Task: estimate the TASK result for a-Al$_{2}$O$_{3}$/a-InGaZn$_{4}$O$_{7}$ interface with a nearby oxygen vacancy (mixed Ga/In/Zn coordination (1/1/1), 6.7 Å inside a-InGaZn$_{4}$O$_{7}$ from interface 2) (remark: one site in one model; a metastable level in HSE06; the glass itself may hold the carrier; the same calculation in HSE06 missed its lab check).
Answer: (+1/0) charge transition level above the VBM of amorphous InGaZn$_{4}$O$_{7}$ 0.37 eV

Q: What does HSE06 give for a-HfO$_{2}$/a-InGaZn$_{4}$O$_{7}$ interface with a nearby oxygen vacancy (d = 2.7 Å from interface 1 into a-InGaZn$_{4}$O$_{7}$, first shell 1 Ga / 3 Zn) (remark: one site in one model; a metastable level; the glass itself may hold the carrier; this method missed its lab check)?
A: The (+1/0) charge transition level above the VBM of amorphous InGaZn$_{4}$O$_{7}$ is 2.18 eV, the depth of the (+1/0) defect level below the conduction band edge of amorphous InGaZn$_{4}$O$_{7}$ is 0.30 eV, the (+1/0) charge transition level above the VBM of amorphous HfO$_{2}$ is 1.88 eV and the depth of the (+1/0) defect level below the conduction band edge of amorphous HfO$_{2}$ is 3.68 eV.